Calculated properties

HSE06@PBE gives monoclinic InNbO2Te2 in P2_1 (+1% uniaxial strain along [001]) a computed smallest direct gap of 1.093 eV.

PBEsol0 predicts that InP has a computed smallest direct gap of 1.943 eV. Experiment gives it a band gap of 1.35 eV (300 K).